Calculated properties

With CCSD(T) at the basis limit, we obtain for the AlF insertion step at the H3Sn–AsH2 bond a complex binding energy of 9.66 kJ/mol, a ΔE‡ for insertion of 73.46 kJ/mol and a ΔE of reaction of -96.07 kJ/mol.
With OrbMol (a learned potential, on PBE0 structures), we obtain for the insertion of Si(OH)(NH2) into H3Ge-NH2 a complex binding energy of 27.78 kJ/mol, a ΔE‡ for insertion of 17.58 kJ/mol and a ΔE of reaction of -188.93 kJ/mol.